Calculations on Ag2Ga2SSe3 (space group P3m1, trigonal) with LDA (remark: doubtful: it includes the strain energy of another functional's geometry) yield a formation energy of -0.1 eV atom⁻¹.
Calculations on PbGeO3 (space group R3c) with SevenNet-l3i5 (machine-learned potential) yield a formation energy of -1.3 eV atom⁻¹.
Calculations on Ba2ScVN4 (space group P4mm) with PBE yield a formation energy of -1.1 eV atom⁻¹.
Calculations on CaSrTi2O6 (space group P4/mmm) with r2SCAN yield a formation energy of -3.5 eV atom⁻¹.